Simulation summary

## (0 1 0) D011 NiAl3 surface, 7.4 Å film
PBE results
density of electronic states g(E) within roughly 0.2 eV on either side of the Fermi level: 0.512 states/eV per atom

## CuO in P42/mmc, (101) surface, 5.0 Å film
PBEsol results
density of electronic states g(E) within roughly 0.2 eV on either side of the Fermi level: 0.664 states/eV per atom

## TiNbO4, (100) thin film, about 10 Å thick ({110} on the underlying tetragonal axes), with S for the outermost O
PBE results
density of electronic states g(E) within roughly 0.2 eV on either side of the Fermi level: 0.452 states/eV per atom
spin polarization near EF: 33.23 %
highest spin magnetic moment among all atomic sites: 0.500 μB

## (1 0 0) tetragonal NaAlGe surface in P4/nmm, 8.4 Å film
PBEsol results
remark: doubtful
density of electronic states g(E) within roughly 0.2 eV on either side of the Fermi level: 0.119 states/eV per atom